surface of amorphous HfO2, initially bare, with 7.5 HCl per nm² added, recoil ejection of HfCl4 from the surface, kick along the outward normal to the group HfCl4 as a whole with ligands that it shared with its neighbours, which has 2 Hf-Cl and 2 Cl-Hf bonds to the surface and whose Hf lies 2.09 Å below the highest atom, 1.19 nm² cell at 0 K by r2SCAN molecular dynamics (remark: not checked against measurements; may be off, as the trajectory didn't conserve energy well; a learned potential made the glass; the threshold for a recoil of one of its atoms alone could be quite different) → threshold energy for recoil ejection 3.94 eV, minimum recoil energy for ejection over the removal energy at frozen geometry 0.86